Computed values

Crystal	Space group	Theory	Near-Fermi-level density of states (DOS, window half-width ≈ 0.2 eV) [states/eV per atom]	Spin polarization ratio near the Fermi energy [%]	Largest local spin magnetic moment μ_spin [Bohr magnetons]
RuCuCo	Pmm2	DFT (LDA)	1.269	-40.83	1.504